Simulation summary

| Formula | Case | Method | Remark | Result |
|---|---|---|---|---|
| reaction Ru(EtCp)(dmpd)* → Ru(cyclo[C(CHCH3)CHCHCHCH])(dmpd)* + H* on Ru(0001) precovered with 0.6 dmpd per nm² | 1.59 nm² cell, dmpd: 2,4-dimethylpentadienyl | rev-vdW-DF2 | - | C-H distance in the transition state (breaking bond) 1.43 Å; magnitude of the transition state's imaginary frequency (rigid slab) 799 cm-1; net Bader charge on the adsorbate in the transition state -0.17 e; zero-point correction to the forward barrier -0.16 eV |
| bare amorphous InGaZnO4 | Al atom (in CH3AlCl; bonded to C and Cl, and to 2 O of the surface) of reacted AlMe2Cl (split into CH3AlCl (on O) and CH3 (on O)), coverage 0.86 per nm² | PBEsol ΔSCF on r²SCAN+rVV10 geometries | not checked against measurements; one small patch, and a learned potential made the glass; other products may be lower | core-level Al 2p3/2 binding-energy shift (relative to Al bonded to 2 C and Cl in gaseous AlMe2Cl) -0.83 eV |
| loss of one H atom from adsorbed CH$_2$CH to the surface, forming C$_2$H$_2$* and H*, on Si-terminated Mo$_3$Si(110) | - | RPBE//rev-vdW-DF2 | not checked against measurements | reaction energy (each species adsorbed separately) 0.45 eV |
| β-silicon nitride | C on the Si site, charge 0, Cs symmetry, local vibrational mode: the 3rd highest of 3, in a phonon gap | r2SCAN | may lie within the host's longitudinal optical band | share of the mode's kinetic energy (on the defect's C) 0.34; share of the mode's kinetic energy (on an N 1.54 Å from the defect's C, the highest in share of 3 such) 0.20; share of the mode's kinetic energy (on an N 1.54 Å from the defect's C, the 2nd highest in share of 3 such) 0.18; share of the mode's kinetic energy (on an N 1.54 Å from the defect's C, the 3rd highest in share of 3 such) 0.05; angle of the motion from the c axis (for the defect's C) 4 degrees |